First-principles data

formula  theory  remark  result
crystalline Nb on a HfO2 substrate  DFT-r2SCAN  a learned potential made the glass  Φm,vac (separated metal slab) 4.463 eV; work per unit area to separate the interface without relaxation 2.729 J m-2
largely disordered Rh3Zr on a ZrO2 substrate, interfacial oxygen 7 nm⁻²  DFT-r2SCAN  a learned potential made the glass  Φm,vac (separated metal slab) 4.760 eV
crystalline HfMoN2 on a ZrO2 substrate, interfacial oxygen 7 nm⁻²  DFT-r2SCAN  a learned potential made the glass  Φm,vac (separated metal slab) 5.593 eV
Sn3Pt on amorphous ZrO2  DFT-r2SCAN  a learned potential made the glass  Φm,vac (separated metal slab) 4.265 eV; work per unit area to separate the interface without relaxation 0.445 J m-2
crystalline AlMg on amorphous Al2O3  DFT-r2SCAN  a learned potential made the glass  Φm,vac (separated metal slab) 3.662 eV; work per unit area to separate the interface without relaxation 1.686 J m-2
crystalline Ti3TaN4 on amorphous HfSiO4  DFT-r2SCAN  a learned potential made the glass  Φm,vac (separated metal slab) 2.746 eV; work per unit area to separate the interface without relaxation 1.049 J m-2
Ir3Zr on amorphous Al2O3  DFT-r2SCAN  a learned potential made the glass  Φm,vac (separated metal slab) 3.940 eV; work per unit area to separate the interface without relaxation 2.346 J m-2
largely disordered V3Y on an Al2O3 substrate  DFT-r2SCAN  a learned potential made the glass  Φm,vac (separated metal slab) 3.027 eV; work per unit area to separate the interface without relaxation 4.962 J m-2
largely disordered Ca3Ni on a HfO2 substrate  DFT-r2SCAN  a learned potential made the glass  Φm,vac (separated metal slab) 2.823 eV; work per unit area to separate the interface without relaxation 3.139 J m-2
NiSb on amorphous Al2O3  DFT-r2SCAN  a learned potential made the glass  Φm,vac (separated metal slab) 4.529 eV; work per unit area to separate the interface without relaxation 0.116 J m-2
crystalline Ta3V on a HfO2 substrate, interfacial oxygen 4.5 nm⁻²  DFT-r2SCAN  a learned potential made the glass  Φm,vac (separated metal slab) 4.814 eV; work per unit area to separate the interface without relaxation 3.043 J m-2
largely disordered Pt3Lu on a HfO2 substrate, interfacial oxygen 2 nm⁻²  DFT-r2SCAN  a learned potential made the glass  Φm,vac (separated metal slab) 3.962 eV; work per unit area to separate the interface without relaxation 4.030 J m-2
crystalline Hf3TiC4 on amorphous ZrO2  DFT-r2SCAN  a learned potential made the glass  Φm,vac (separated metal slab) 3.974 eV; work per unit area to separate the interface without relaxation 2.221 J m-2
IrZr on a HfO2 substrate  DFT-r2SCAN  a learned potential made the glass  Φm,vac (separated metal slab) 3.438 eV; work per unit area to separate the interface without relaxation 3.430 J m-2
crystalline Ti3WN4 on a ZrO2 substrate, interfacial oxygen 4.5 nm⁻²  DFT-r2SCAN  a learned potential made the glass  Φm,vac (separated metal slab) 6.147 eV
Cu3Lu on a ZrO2 substrate  DFT-r2SCAN  a learned potential made the glass  Φm,vac (separated metal slab) 3.274 eV; work per unit area to separate the interface without relaxation 2.815 J m-2
Hf3Sb on a ZrO2 substrate  DFT-r2SCAN  a learned potential made the glass  Φm,vac (separated metal slab) 3.514 eV; work per unit area to separate the interface without relaxation 2.824 J m-2
crystalline Al on an Al2O3 substrate  DFT-r2SCAN  a learned potential made the glass  Φm,vac (separated metal slab) 4.107 eV; work per unit area to separate the interface without relaxation 1.372 J m-2
crystalline HfW on a HfO2 substrate, interfacial oxygen 2 nm⁻²  DFT-r2SCAN  a learned potential made the glass  Φm,vac (separated metal slab) 4.377 eV; work per unit area to separate the interface without relaxation 3.498 J m-2
crystalline Hf3YN4 on a HfO2 substrate, interfacial oxygen 2 nm⁻²  DFT-r2SCAN  a learned potential made the glass  Φm,vac (separated metal slab) 4.234 eV; work per unit area to separate the interface without relaxation 4.177 J m-2
Ir3Ca on a ZrO2 substrate  DFT-r2SCAN  a learned potential made the glass  Φm,vac (separated metal slab) 2.757 eV; work per unit area to separate the interface without relaxation 2.797 J m-2
crystalline MoTaC2 on amorphous Al2O3 with 4.5 O/nm² between them  DFT-r2SCAN  a learned potential made the glass  Φm,vac (separated metal slab) 5.142 eV
largely disordered Mg on a HfO2 substrate, interfacial oxygen 4.5 nm⁻²  DFT-r2SCAN  a learned potential made the glass  Φm,vac (separated metal slab) 3.808 eV
BaOs on a HfO2 substrate  DFT-r2SCAN  a learned potential made the glass  Φm,vac (separated metal slab) 2.232 eV; work per unit area to separate the interface without relaxation 2.006 J m-2